Calculated properties

compound, space group, method, avg. Im ε_inter for λ from 800 to 2500 nm
Hf2Si, I4/mcm, r²SCAN, 26
Zr2TiIr3, Immm, r²SCAN, 32
La2Co3Si, R-3m, r²SCAN, 37
Ba2Ag3ZnSb4, P-4m2, r2SCAN+rVV10, 8.9
Sc6RhBi2, P-62m, r²SCAN, 30
TiAlSi, Cmcm, r²SCAN, 25
Y4GeSb2As, P2/m, r2SCAN+rVV10, 18
AgAu10Ga2, Fmmm, r²SCAN, 44